crystal & case & functional & remark & energy of the adsorbed products relative to the separated reactants [eV] \\
\hline
bare Mo(110) & reaction MoOCl4 → MoOCl3* + Cl* at a full inhibitor layer of acetic acid (bound by AcOH → C2H3O* + O* + ½ H2; 3.9 per nm²), 1.54 nm² cell & optB88-vdW//r2SCAN+rVV10 & not checked against measurements; other bonds change too & -3.09 \\